According to LDA, CuAsF5 in C2/c (remark: not the ground state) has a magnetic moment of 0.00 μB/atom. At the GGA-PBEsol level, a (100)-oriented film of Fe7Ni3 (thickness ≈ 13 Å, indexed as {110} in the underlying cubic cell, Co substituted for the outermost Fe) shows a magnetic moment of 1.84 μB/atom. At the r2SCAN+rVV10 level, NiS6F2 in C2/m (remark: not the ground state) shows a magnetic moment of 0.22 μB/atom. At the PBEsol+U+D4 level, an isolated sheet of NpSeO5 in P21/m (1L) shows a magnetic moment of 0.14 μB/atom. According to r²SCAN, BaCoSi(100) surface in P4/nmm (9.7 Å thick) has a magnetic moment of 0.10 μB/atom. At the HSE06 level, ThCr2Si2-type GdIr2Si2(100) surface (6.1 Å thick) (remark: not the ground state) shows a magnetic moment of 1.46 μB/atom. According to optB88-vdW, YScMn2CSi2(010) surface in Cm (7.4 Å thick) has a magnetic moment of 0.45 μB/atom. At the vdW-DF-cx level, SrVCoP2 in I-4m2 shows a magnetic moment of 0.09 μB/atom. According to HSE06, Mg3Sc4Rh(110) surface in P4/mmm (9.2 Å thick) (remark: doubtful) has a magnetic moment of 0.15 μB/atom. According to GGA-PBEsol, EuRhSi3(100) surface in I4mm (4.2 Å thick) has a magnetic moment of 1.36 μB/atom. According to HSE06, Fe3Pt4Ni2 in C2/m has a magnetic moment of 1.49 μB/atom. At the HSE06+D3(BJ) level, ordered VSe0.25S1.75 in P3m1 shows a magnetic moment of 0.33 μB/atom. At the r²SCAN level, CrIr(11-20) surface in P-6m2 (4.0 Å thick) (remark: doubtful: the cells may be in different spin or electronic states, so their differences needn't come from the stated change) shows a magnetic moment of 2.06 μB/atom. At the HSE06 level, CoCu3(11-20) surface in P-6m2 (7.5 Å thick) shows a magnetic moment of 0.49 μB/atom. According to GGA-PBEsol, YFeF6(100) surface in C2/m (5.2 Å thick) has a magnetic moment of 0.62 μB/atom. At the GGA-PBEsol level, the (11-20) surface of GdPtP in P-6m2 (6.2 Å film) shows a magnetic moment of 2.33 μB/atom. At the WC level, MoBiF6 in R-3 shows a magnetic moment of 0.38 μB/atom. At the GGA-PBEsol level, ScCrO3(001) surface in Pnma (10.0 Å thick) (remark: not the ground state) shows a magnetic moment of 0.60 μB/atom. According to GGA-PBEsol, the (110) surface of HfZr3VN5 in I4mm (4.5 Å film) (remark: not the ground state) has a magnetic moment of 0.06 μB/atom. According to GGA-PBEsol, the (110) surface of Rh5CoAl4 in P4/mmm (8.3 Å film) has a magnetic moment of 0.30 μB/atom. At the HSE06 level, a (10-10)-oriented film of Sr3PdSn3Bi2 (thickness ≈ 14 Å, indices referred to the ordered cell, Eu substituted for the outermost Sr) shows a magnetic moment of 0.79 μB/atom. At the GGA-PBEsol level, AlB2-type CrB2(11-20) surface in P6/mmm (4.4 Å thick) shows a magnetic moment of 0.12 μB/atom. At the LDA level, Ir4Co5 in I4/mmm shows a magnetic moment of 0.60 μB/atom. According to HSEsol, GdZnAsO(100) surface in P4/nmm (7.9 Å thick) has a magnetic moment of 1.75 μB/atom. At the GGA-PBEsol level, RuRh2Co2Al5(010) surface in Cm (4.1 Å thick) shows a magnetic moment of 0.22 μB/atom. At the r²SCAN level, the (110) surface of Co5Si in P4/mmm (7.3 Å film) shows a magnetic moment of 1.27 μB/atom. At the rVV10 level, Fe3Si(0001) surface in P63/mmc (8.1 Å thick) shows a magnetic moment of 1.47 μB/atom. According to LDA, MnCu2Ge in Cmcm has a magnetic moment of 0.76 μB/atom. When MnCu2Ge (tetragonal) is measured, the saturation moment per atom is 0.71 μB (printed as average moment per Mn atom). At the WC level, TiHg in P4/mmm (remark: doubtful) shows a magnetic moment of 0.36 μB/atom. At the HSE03 level, HoH3O3(0001) surface in P63/m (3.5 Å thick) shows a magnetic moment of 0.57 μB/atom. At the WC level, ScTa4Fe5 in P4/mmm shows a magnetic moment of 0.28 μB/atom. At the LDA level, Ti4Fe2As3 in Amm2 shows a magnetic moment of 0.35 μB/atom.